{"formula": "first transition state in the aqueous cleavage of the Si-N bond of Si(OH)3-NH2 (a cluster model of silicon nitride) by NH2OH (by its O)", "case": "3 further explicit waters, etchant at 1 mol/L, associative path; at this point: Si-O forms", "xc": "ωB97M-V/SMD//B3LYP-D4", "Si-N Wiberg bond order (bond to the leaving group)": 0.46, "intrinsic atomic orbital charge on the central Si [e]": 1.82, "intrinsic atomic orbital charge on the leaving N [e]": -0.77, "Si-O Wiberg bond order (forming bond)": 0.21}
{"formula": "the third transition state in the aqueous cleavage of the Si-N bond of Si(NHSiH3)2(NH2)-NH2 (a cluster model of silicon nitride) by water (helped by H3PO4)", "case": "3 further explicit waters, etchant at 1 mol/L, associative path; at this point: Si-O forms", "xc": "ωB97M-V/SMD//B3LYP-D4", "Si-N Wiberg bond order (bond to the leaving group)": 0.50, "intrinsic atomic orbital charge on the central Si [e]": 1.71, "intrinsic atomic orbital charge on the leaving N [e]": -0.75, "Si-O Wiberg bond order (forming bond)": 0.17}
{"formula": "the first transition state in the aqueous cleavage of the Si-N bond of Si(NH2)2-NH in the ring Si(NH2)2NH(SiH2NH) (a cluster model of silicon nitride) by acid hydrolysis with H3O⁺", "case": "3 further explicit waters, etchant at 1 mol/L, associative path; at this point: Si-O forms", "xc": "ωB97M-V/SMD//B3LYP-D4", "Si-N Wiberg bond order (bond to the leaving group)": 0.75, "intrinsic atomic orbital charge on the central Si [e]": 1.74, "intrinsic atomic orbital charge on the leaving N [e]": -1.17, "Si-O Wiberg bond order (forming bond)": 0.14}
{"formula": "second transition state in the aqueous cleavage of the Si-N bond of Si(NH2)2F-NHSiH3 (a cluster model of silicon nitride) by HF with acetic acid", "case": "3 further explicit waters, etchant at 1 mol/L, its parts already together, associative path; at this point: H transfer", "xc": "ωB97M-V/SMD//B3LYP-D4", "Si-N Wiberg bond order (bond to the leaving group)": 0.79, "intrinsic atomic orbital charge on the central Si [e]": 1.88, "intrinsic atomic orbital charge on the leaving N [e]": -1.19}
{"formula": "the fourth transition state in the aqueous cleavage of the Si-N bond of Si(NH2)3-N(SiH3)2 (a cluster model of silicon nitride) by HF with H3PO4", "case": "3 further explicit waters, etchant at 1 mol/L, its parts already together, associative path; at this point: H transfer", "xc": "ωB97M-V/SMD//B3LYP-D4", "Si-N Wiberg bond order (bond to the leaving group)": 0.54, "intrinsic atomic orbital charge on the central Si [e]": 1.76, "intrinsic atomic orbital charge on the leaving N [e]": -1.20}
{"formula": "intermediate in the aqueous cleavage of the Si-N bond of Si(OH)3-N(SiH3)2 (a cluster model of silicon nitride) by OH⁻ with N(CH3)4⁺", "case": "3 further explicit waters, etchant at 1 mol/L, its parts already together, associative path; at this point: adduct", "xc": "ωB97M-V/SMD//B3LYP-D4", "Si-N Wiberg bond order (bond to the leaving group)": 0.66, "intrinsic atomic orbital charge on the central Si [e]": 1.82, "intrinsic atomic orbital charge on the leaving N [e]": -1.33}
{"formula": "sixth intermediate in the aqueous cleavage of the Si-N bond of Si(NH2)3-NHSiH3 (a cluster model of silicon nitride) by water (helped by H2SO4)", "case": "3 further explicit waters, etchant at 1 mol/L, its parts already together, associative path; at this point: adduct", "xc": "ωB97M-V/SMD//B3LYP-D4", "Si-N Wiberg bond order (bond to the leaving group)": 0.48, "intrinsic atomic orbital charge on the central Si [e]": 1.74, "intrinsic atomic orbital charge on the leaving N [e]": -0.95}
{"formula": "transition state 1 of the aqueous Si(NH2)2(OH)-NHSiH3 + H3PO4 reaction (Si-N cleavage, silicon nitride cluster model)", "case": "3 further explicit waters, etchant at 1 mol/L, associative path; at this point: Si-O forms and 3 H transfers", "xc": "ωB97M-V/SMD//B3LYP-D4", "Si-N Wiberg bond order (bond to the leaving group)": 0.77, "intrinsic atomic orbital charge on the central Si [e]": 1.76, "intrinsic atomic orbital charge on the leaving N [e]": -1.19, "Si-O Wiberg bond order (forming bond)": 0.36}
{"formula": "fourth intermediate in the aqueous cleavage of the Si-N bond of Si(NH2)F2-N(SiH3)2 (a cluster model of silicon nitride) by water (helped by H3PO4)", "case": "3 further explicit waters, etchant at 1 mol/L, associative path; at this point: adduct", "xc": "ωB97M-V/SMD//B3LYP-D4", "Si-N Wiberg bond order (bond to the leaving group)": 0.78, "intrinsic atomic orbital charge on the central Si [e]": 1.90, "intrinsic atomic orbital charge on the leaving N [e]": -1.32, "Si-O Wiberg bond order (new bond)": 0.69}
{"formula": "the second transition state in the aqueous cleavage of the Si-N bond of Si(OPO(OH)2)(OH)2-NHSiH3 (a cluster model of nitride in phosphoric acid) by water", "case": "3 further explicit waters, in pure water, associative path; at this point: H transfer", "xc": "ωB97M-V/SMD//B3LYP-D4", "Si-N Wiberg bond order (bond to the leaving group)": 0.44, "intrinsic atomic orbital charge on the central Si [e]": 1.86, "intrinsic atomic orbital charge on the leaving N [e]": -0.93}
{"formula": "first intermediate in the aqueous cleavage of the Si-N bond of SiF3-NH2 (a cluster model of silicon nitride) by water", "case": "3 further explicit waters, in pure water, associative path; at this point: adduct", "xc": "ωB97M-V/SMD//B3LYP-D4", "Si-N Wiberg bond order (bond to the leaving group)": 0.79, "intrinsic atomic orbital charge on the central Si [e]": 1.99, "intrinsic atomic orbital charge on the leaving N [e]": -1.03, "Si-O Wiberg bond order (new bond)": 0.42}
{"formula": "second intermediate in the aqueous cleavage of the Si-N bond of Si(CH3)2(NH2)-NHSiH3 (a cluster model of SiCN) by HF with H3O⁺", "case": "3 further explicit waters, etchant at 1 mol/L, its parts already together, associative path; at this point: adduct", "xc": "ωB97M-V/SMD//B3LYP-D4", "Si-N Wiberg bond order (bond to the leaving group)": 0.41, "intrinsic atomic orbital charge on the central Si [e]": 1.64, "intrinsic atomic orbital charge on the leaving N [e]": -0.94, "Si-F Wiberg bond order (new bond)": 0.57}
{"formula": "third intermediate in the aqueous cleavage of the Si-N bond of Si(OH)3-NH2 (a cluster model of silicon nitride) by OH⁻", "case": "3 further explicit waters, etchant at 1 mol/L, associative path; at this point: adduct", "xc": "ωB97M-V/SMD//B3LYP-D4", "Si-N Wiberg bond order (bond to the leaving group)": 0.35, "intrinsic atomic orbital charge on the central Si [e]": 1.82, "intrinsic atomic orbital charge on the leaving N [e]": -0.76}
{"formula": "the intermediate in the aqueous cleavage of the Si-N bond of Si(NHSiH3)(OH)2-NHSiH3 (a cluster model of silicon nitride) by H3PO4", "case": "3 further explicit waters, etchant at 1 mol/L, associative path; at this point: adduct", "xc": "ωB97M-V/SMD//B3LYP-D4", "Si-N Wiberg bond order (bond to the leaving group)": 0.41, "intrinsic atomic orbital charge on the central Si [e]": 1.79, "intrinsic atomic orbital charge on the leaving N [e]": -0.93}
{"formula": "intermediate 1 for H3PO4-assisted Si-N hydrolysis of Si(OH)2F-NHSiH3 (Si3N4 cluster model) in water", "case": "3 further explicit waters, etchant at 1 mol/L, associative path; at this point: adduct", "xc": "ωB97M-V/SMD//B3LYP-D4", "Si-N Wiberg bond order (bond to the leaving group)": 0.78, "intrinsic atomic orbital charge on the central Si [e]": 1.87, "intrinsic atomic orbital charge on the leaving N [e]": -1.19}
{"formula": "second transition state in the aqueous cleavage of the Si-N bond of Si(NH2)3-N(SiH3)2 (a cluster model of silicon nitride) by HF2⁻ with NH4⁺", "case": "3 further explicit waters, etchant at 1 mol/L, its parts already together, associative path; at this point: 2 H transfers", "xc": "ωB97M-V/SMD//B3LYP-D4", "Si-N Wiberg bond order (bond to the leaving group)": 0.73, "intrinsic atomic orbital charge on the central Si [e]": 1.77, "intrinsic atomic orbital charge on the leaving N [e]": -1.32}
{"formula": "water-solvated SiH2(NH2)-NHSiH3", "case": "prior to attack on the bond marked by the dash", "xc": "ωB97M-V/SMD//B3LYP-D4", "Si-N Wiberg bond order (bond to the leaving group)": 0.80, "intrinsic atomic orbital charge on the central Si [e]": 1.26, "intrinsic atomic orbital charge on the leaving N [e]": -1.20, "HOMO energy [eV]": -9.531, "LUMO energy (may be a diffuse state) [eV]": 1.018}
{"formula": "the intermediate in the aqueous cleavage of the Si-N bond of Si(OH)3-N(SiH3)2 (a cluster model of silicon nitride) by water (helped by NH4⁺)", "case": "3 further explicit waters, etchant at 1 mol/L, associative path; at this point: adduct", "xc": "ωB97M-V/SMD//B3LYP-D4", "Si-N Wiberg bond order (bond to the leaving group)": 0.41, "intrinsic atomic orbital charge on the central Si [e]": 1.85, "intrinsic atomic orbital charge on the leaving N [e]": -1.09}
{"formula": "intermediate in the aqueous cleavage of the Si-N bond of SiF3-N(SiH3)2 (a cluster model of silicon nitride) by OH⁻ with N(CH3)4⁺", "case": "3 further explicit waters, etchant at 1 mol/L, its parts already together, associative path; at this point: adduct", "xc": "ωB97M-V/SMD//B3LYP-D4", "Si-N Wiberg bond order (bond to the leaving group)": 0.70, "intrinsic atomic orbital charge on the central Si [e]": 1.94, "intrinsic atomic orbital charge on the leaving N [e]": -1.33, "Si-O Wiberg bond order (new bond)": 0.71}
{"formula": "intermediate 1 for H3PO4-assisted Si-N hydrolysis of Si(NH2)F2-NHSiH3 (Si3N4 cluster model) in water", "case": "3 further explicit waters, etchant at 1 mol/L, associative path; at this point: adduct", "xc": "ωB97M-V/SMD//B3LYP-D4", "Si-N Wiberg bond order (bond to the leaving group)": 0.79, "intrinsic atomic orbital charge on the central Si [e]": 1.91, "intrinsic atomic orbital charge on the leaving N [e]": -1.17, "Si-O Wiberg bond order (new bond)": 0.63}
{"formula": "the intermediate in the aqueous cleavage of the Si-N bond of Si(OH)3-N(SiH3)2 (a cluster model of silicon nitride) by OH⁻", "case": "3 further explicit waters, etchant at 1 mol/L, associative path; at this point: adduct", "xc": "ωB97M-V/SMD//B3LYP-D4", "Si-N Wiberg bond order (bond to the leaving group)": 0.67, "intrinsic atomic orbital charge on the central Si [e]": 1.82, "intrinsic atomic orbital charge on the leaving N [e]": -1.33}
{"formula": "the second transition state in the aqueous cleavage of the Si-N bond of Si(NH2)2(OH)-NHSiH3 (a cluster model of silicon nitride) by water (helped by NH3)", "case": "3 further explicit waters, etchant at 1 mol/L, associative path; at this point: H transfer", "xc": "ωB97M-V/SMD//B3LYP-D4", "Si-N Wiberg bond order (bond to the leaving group)": 0.74, "intrinsic atomic orbital charge on the central Si [e]": 1.75, "intrinsic atomic orbital charge on the leaving N [e]": -1.17}
{"formula": "fifth intermediate in the aqueous cleavage of the Si-N bond of Si(NH2)3-NHSiF3 (a cluster model of silicon nitride) by HF with H3O⁺", "case": "3 further explicit waters, etchant at 1 mol/L, its parts already together, associative path; at this point: adduct", "xc": "ωB97M-V/SMD//B3LYP-D4", "Si-N Wiberg bond order (bond to the leaving group)": 0.40, "intrinsic atomic orbital charge on the central Si [e]": 1.78, "intrinsic atomic orbital charge on the leaving N [e]": -1.00}
{"formula": "intermediate in the aqueous cleavage of the Si-N bond of Si(OH)3-NH2 (a cluster model of silicon nitride) by F⁻ with NH4⁺", "case": "3 further explicit waters, etchant at 1 mol/L, its parts already together, associative path; at this point: adduct", "xc": "ωB97M-V/SMD//B3LYP-D4", "Si-N Wiberg bond order (bond to the leaving group)": 0.42, "intrinsic atomic orbital charge on the central Si [e]": 1.90, "intrinsic atomic orbital charge on the leaving N [e]": -0.76, "Si-F Wiberg bond order (new bond)": 0.52}
{"formula": "third saddle point along the reaction coordinate for Si–N cleavage by HF2⁻ in water (SiBN modeled as a Si(NH2)3-NHBH2 cluster)", "case": "3 further explicit waters, etchant at 1 mol/L, associative path; at this point: Si-N breaks and H transfer", "xc": "ωB97M-V/SMD//B3LYP-D4", "Si-N Wiberg bond order (bond to the leaving group)": 0.42, "intrinsic atomic orbital charge on the central Si [e]": 1.76, "intrinsic atomic orbital charge on the leaving N [e]": -0.91}
{"formula": "the second intermediate in the aqueous cleavage of the Si-N bond of Si(NH2)3-NHSi(NH2)3 (a cluster model of silicon nitride) by water", "case": "3 further explicit waters, in pure water, associative path; at this point: adduct", "xc": "ωB97M-V/SMD//B3LYP-D4", "Si-N Wiberg bond order (bond to the leaving group)": 0.39, "intrinsic atomic orbital charge on the central Si [e]": 1.71, "intrinsic atomic orbital charge on the leaving N [e]": -0.94, "Si-O Wiberg bond order (new bond)": 0.89}
{"formula": "first TS in the aqueous-phase, H3PO4-promoted hydrolysis of the Si-N bond of silicon nitride modeled as the cluster Si(NH2)(OH)2-NH2", "case": "3 further explicit waters, etchant at 1 mol/L, associative path; at this point: Si-O forms", "xc": "ωB97M-V/SMD//B3LYP-D4", "Si-N Wiberg bond order (bond to the leaving group)": 0.50, "intrinsic atomic orbital charge on the central Si [e]": 1.83, "intrinsic atomic orbital charge on the leaving N [e]": -0.77, "Si-O Wiberg bond order (forming bond)": 0.19}
{"formula": "the fifth transition state in the aqueous cleavage of the Si-N bond of Si(NH2)3-N(CH3)2 (a cluster model of SiCN) by water (helped by H3PO4)", "case": "3 further explicit waters, etchant at 1 mol/L, associative path; at this point: H transfer", "xc": "ωB97M-V/SMD//B3LYP-D4", "Si-N Wiberg bond order (bond to the leaving group)": 0.44, "intrinsic atomic orbital charge on the central Si [e]": 1.74, "intrinsic atomic orbital charge on the leaving N [e]": -0.48}
{"formula": "the first transition state in the aqueous cleavage of the Si-N bond of Si(NH2)3-NHSiF3 (a cluster model of silicon nitride) by acid hydrolysis with H3O⁺", "case": "3 further explicit waters, etchant at 1 mol/L, associative path; at this point: Si-O forms", "xc": "ωB97M-V/SMD//B3LYP-D4", "remark": "the vibrations don't confirm a saddle", "Si-N Wiberg bond order (bond to the leaving group)": 0.76, "intrinsic atomic orbital charge on the central Si [e]": 1.77, "intrinsic atomic orbital charge on the leaving N [e]": -1.23, "Si-O Wiberg bond order (forming bond)": 0.09}
{"formula": "fourth transition state in the aqueous cleavage of the Si-N bond of Si(NH2)3-N(SiH3)2 (a cluster model of silicon nitride) by HF", "case": "3 further explicit waters, etchant at 1 mol/L, associative path; at this point: 2 H transfers", "xc": "ωB97M-V/SMD//B3LYP-D4", "Si-N Wiberg bond order (bond to the leaving group)": 0.38, "intrinsic atomic orbital charge on the central Si [e]": 1.75, "intrinsic atomic orbital charge on the leaving N [e]": -1.10}
{"formula": "the seventh transition state in the aqueous cleavage of the Si-N bond of Si(NH2)2F-NHSiH3 (a cluster model of silicon nitride) by F⁻", "case": "6 further explicit waters, etchant at 1 mol/L, associative path; at this point: H transfer", "xc": "ωB97M-V/SMD//B3LYP-D4", "Si-N Wiberg bond order (bond to the leaving group)": 0.49, "intrinsic atomic orbital charge on the central Si [e]": 1.82, "intrinsic atomic orbital charge on the leaving N [e]": -1.03}
{"formula": "first intermediate on the reaction path for Si–N cleavage by OH⁻(aq) in SiCN modeled as the Si(NH2)3-N(CH3)2 cluster", "case": "3 further explicit waters, etchant at 1 mol/L, associative path; at this point: adduct", "xc": "ωB97M-V/SMD//B3LYP-D4", "Si-N Wiberg bond order (bond to the leaving group)": 0.52, "intrinsic atomic orbital charge on the central Si [e]": 1.67, "intrinsic atomic orbital charge on the leaving N [e]": -0.64, "Si-O Wiberg bond order (new bond)": 0.51}